With revTPSS, we obtain for ordered Cd0.25Zn0.75S0.25Se0.75 in R3m (-2% uniaxial strain parallel to [1-100]) a hole effective mass (harmonic mean over directions) of 0.288 m_e.
With GGA-PBEsol, we obtain for ordered Sn0.5Si0.25Ge0.25O2 in Immm (+1% equibiaxial strain in (001)) a hole effective mass (harmonic mean over directions) of 1.403 m_e.
Calculations on ZnPb3SSe3 in R3m with GGA-PBE yield a hole effective mass (harmonic mean over directions) of 0.587 m_e, an elastic tensor component C11 of 38.97 GPa, an elastic tensor component C12 of 19.67 GPa, an elastic tensor component C13 of 20.55 GPa and an elastic tensor component C33 of 60.04 GPa.
Calculations on CaMnS2 in R3m with GGA-PBEsol (remark: not the ground state; doubtful) yield a hole effective mass (harmonic mean over directions) of 0.725 m_e.
With vdW-DF-cx, we obtain for ordered Sc0.5Al0.5N in C2/m (-1.6% equibiaxial strain in (010)) a hole effective mass (harmonic mean over directions) of 0.423 m_e.
With PBE+D3(BJ), we obtain for ZnSn3O4 in P4mm (remark: doubtful) a hole effective mass (harmonic mean over directions) of 0.960 m_e.
Calculations on ordered CdSn0.5Ge0.5O3 in R3 with GGA-PBE (remark: doubtful) yield a hole effective mass (harmonic mean over directions) of 2.595 m_e.
With SCAN, we obtain for a two-dimensional structure of ordered W0.5Mo0.5Se2 (+1% in-plane biaxial strain) a hole effective mass (harmonic mean over directions) of 0.485 m_e.
With LDA (VWN), we obtain for PbZn5S6 in P3m1 a hole effective mass (harmonic mean over directions) of 0.525 m_e.
Calculations on Ga2Sc2YN5 in Imm2 (under uniaxial strain of +1.6% in the [001] direction, other dimensions fixed) with DFT-LDA yield a hole effective mass (harmonic mean over directions) of 0.441 m_e, an elastic strain energy of 3.182 meV/atom and a σ (uniaxial, tension positive) of 5.630 GPa.
Calculations on ScLaSi2O7 in C2 with GGA-PBE (remark: doubtful) yield a hole effective mass (harmonic mean over directions) of 2.066 m_e.
With GGA-PBEsol, we obtain for a two-dimensional structure of tin(II) oxide (uniaxial Δa/a0 = +3%, with a the shortest lattice vector) a hole effective mass (harmonic mean over directions) of 2.744 m_e, an elastic strain energy of -0.482 meV/atom and a uniaxial stress (tension positive) of -0.143 N/m.
Calculations on ZrSnSi2O8 in P3m1 with GGA-PBEsol (remark: doubtful) yield a hole effective mass (harmonic mean over directions) of 2.214 m_e.
With r2SCAN+D3(BJ)-ATM, we obtain for ordered Mg0.4Cd0.2Zn0.4S in Imm2 a hole effective mass (harmonic mean over directions) of 0.675 m_e.
Calculations on manganous bromide in C2/m (+0.8% equibiaxial strain in (001)) with DFT-LDA (remark: doubtful) yield a hole effective mass (harmonic mean over directions) of 1.465 m_e.
Calculations on rutile hafnium(IV) oxide (+2% uniaxial strain parallel to [110]) with GGA-PBE yield a hole effective mass (harmonic mean over directions) of 2.256 m_e.
Calculations on ordered W0.5Mo0.5Se0.25Te1.75 in P3m1 with rev-vdW-DF2 yield a hole effective mass (harmonic mean over directions) of 1.293 m_e.
With GGA-PBEsol, we obtain for orthorhombic tridymite (SiO2) in C2221 (+1.5% uniaxial strain along [010]) (remark: doubtful) a hole effective mass (harmonic mean over directions) of 2.564 m_e.
Calculations on KSnP in P63mc with LDA+SOC yield a hole effective mass (harmonic mean over directions) of 0.373 m_e.
Calculations on ordered Mg0.5Zn0.5F2 in P-42_1m with GGA-PBE (remark: doubtful) yield a hole effective mass (harmonic mean over directions) of 4.998 m_e.
Calculations on PtCdF6 in R-3m with GGA-PBEsol (remark: doubtful) yield a hole effective mass (harmonic mean over directions) of 5.162 m_e.
With GGA-PBEsol, we obtain for Zr2PbBaO6 in I4mm (+0.8% equibiaxial strain in (001)) (remark: doubtful) a hole effective mass (harmonic mean over directions) of 1.492 m_e.
With GGA-PBE, we obtain for strontium aluminum niobate in P4/mmm (-0.75% uniaxial strain parallel to [100]) a hole effective mass (harmonic mean over directions) of 1.253 m_e, an elastic strain energy of 0.664 meV/atom and a σ (uniaxial, tension positive) of -2.362 GPa.
Calculations on tin(IV) oxide in Pccn with GGA-PBEsol yield a hole effective mass (harmonic mean over directions) of 0.960 m_e.
With revPBE+D3(BJ), we obtain for ZnSrOTe in Cmcm a hole effective mass (harmonic mean over directions) of 0.323 m_e.
Calculations on ordered Sn0.5Si0.5O2 in I4_1md with TPSS yield a hole effective mass (harmonic mean over directions) of 1.335 m_e.
Calculations on a sheet of ZrSSe (-1.5% biaxial strain in its plane) with WC yield a hole effective mass (harmonic mean over directions) of 0.184 m_e, an elastic strain energy of 5.159 meV/atom and an average in-plane stress (tensile positive) of -1.409 N/m.
With DFT-LDA, we obtain for Ta2Zn4O9 in P-3c1 (-1% equibiaxial strain in (0001)) a hole effective mass (harmonic mean over directions) of 1.452 m_e, an elastic strain energy of 2.536 meV/atom and a half-trace of the in-plane stress tensor (compression negative) of -3.647 GPa.
Calculations on SnSi6C7 in R3m (at 2 GPa) with GFN1-xTB (tight binding) yield a hole effective mass (harmonic mean over directions) of 1.226 m_e.
Calculations on In2Al3As4Sb in R3m with DFT-LDA (remark: doubtful: the gap is so narrow that the bands may be inverted) yield a hole effective mass (harmonic mean over directions) of 0.106 m_e.
With SCAN, we obtain for CdPbSSe in P3m1 a hole effective mass (harmonic mean over directions) of 0.522 m_e.
Calculations on CdZnTe2 in P3m1 with revPBE yield a hole effective mass (harmonic mean over directions) of 0.197 m_e.